First-principles data

| crystal | symmetry | system | functional | remark | result |
|---|---|---|---|---|---|
| Mo2Mn3Si | P63/mmc | (0001) surface | r2SCAN+rVV10 | - | surface energy 2.96 J/m² |
| Cu2IrO4 | P-1 | - | DFT (r2SCAN) | - | density 7.54 g/cm³; energy above competing phases 147 meV/atom; cohesive energy 4.45 eV/atom; states at Fermi level 0.09 per eV per atom |
| Zn2MgSe3 | Cc, #9 | - | DFT (r2SCAN) | - | density 4.54 g/cm³; energy above competing phases 13 meV/atom; cohesive energy 3.09 eV/atom |
| InTe2 | P63/mmc | - | r2SCAN+rVV10 | - | energy of formation -0.15 eV per atom |
| SnZn2Sb2Te(10-11) | P3m1, #156 | - | r2SCAN+rVV10 | - | surface energy 0.57 J/m² |
| V3CS2 | R-3m, #166 | - | DFT (PBEsol) | - | volume 11.5 Å³ per atom |
| TcLiO4 | Cmcm, #63 | - | hybrid DFT (HSE06) | - | calculated band gap 4.47 eV |
| Y2Mn2O3S2 | I4/mmm | - | DFT (r2SCAN) | - | density 4.75 g/cm³; cohesive energy 5.77 eV/atom |
| SnInSiSb | Pc, #7 | - | r2SCAN+rVV10 | - | volume 31.4 Å³ per atom |
| Nb6Mn6BeGeSi2As2 | P3 | - | DFT (r2SCAN) | - | net moment 0.00 μB per atom |
| CuWF8 | P-1 | - | r2SCAN+rVV10 | - | energy of formation -2.57 eV per atom |
| Sn2Pd2Co2ScLi | P4mm, #99 | - | DFT (r2SCAN) | the magnetic order is undecided | net moment 0.27 μB per atom |
| MnV2O5 | C2/c | - | r2SCAN+U | - | bulk modulus 124 GPa |
| SrSb2Te4 | I4/mmm, #139 | - | DFT (r2SCAN) | - | energy of formation -0.54 eV per atom |
| AlF | P4/mmm, #123 | - | DFT (r2SCAN) | - | energy of formation -2.50 eV per atom |
| ZnAg2Sb | P4/nmm, #129 | - | r2SCAN+rVV10 | - | volume 19.2 Å³ per atom |
| Cr3TiEuAs5 | P63mc, #186 | - | DFT (r2SCAN) | - | largest atomic moment 6.80 μB; magnetisation 0.60 T; size of the spin polarisation at Fermi level 30 %; lead of parallel spins over the best other order -43 meV per magnetic atom |
| K2MgH4 | I4/mmm | (001) surface | DFT (r2SCAN) | - | ionization potential 3.81 eV |
| SrCuZnF7 | P21/c | - | hybrid DFT (HSE06) | - | largest atomic moment 1.29 μB; magnetisation 0.00 T; lead of parallel spins over the best other order -1 meV per magnetic atom |
| ZnCr2Ge | I4/mmm, #139 | - | DFT (r2SCAN) | - | net moment 0.00 μB per atom |
| MgSO3·5H2O | P1, #1 | - | r2SCANh | - | energy of formation -1.30 eV per atom |
| Ga2AgPd | P21/m, #11 | - | DFT (r2SCAN) | - | calculated band gap 0.00 eV |
| VSr3O5 | P4/ncc, #130 | - | hybrid DFT (HSE06) | - | calculated least direct gap 2.48 eV; density 4.55 g/cm³ |
| Ru3ErO9 | R-3m, #166 | - | hybrid DFT (HSE06) | 4f levels left out | calculated band gap 1.92 eV |
| Mn2CoO5 | Cmcm, #63 | - | r2SCAN+U | - | energy of formation -1.51 eV per atom |
| Ag2HfSiO5 | Pna21 | - | r2SCAN+rVV10 | - | density 7.06 g/cm³; energy above competing phases 64 meV/atom; cohesive energy 5.89 eV/atom |
| CoAgCaF6 | Pca21, #29 | - | r2SCAN+U | - | calculated band gap 0.60 eV |
| NbAs2 | C2/m, #12 | - | DFT (r2SCAN) | - | energy of formation -0.61 eV per atom |
| Ga2ZnSb2Te | Imm2, #44 | - | DFT (r2SCAN) | - | net moment 0.00 μB per atom |
| ZnMn6Nb2Ti3 | P-1, #2 | - | DFT (r2SCAN) | - | density 6.61 g/cm³; cohesive energy 4.05 eV/atom; states at Fermi level 0.683 per eV per atom |
| ZrAgNSe | Pmn21, #31 | - | DFT (r2SCAN) | - | bulk modulus 91 GPa |
| RhTiS3 | R-3 | - | r2SCAN+rVV10 | - | density 4.78 g/cm³; energy above competing phases 73 meV/atom; cohesive energy 5.09 eV/atom; states at Fermi level 0.34 per eV per atom |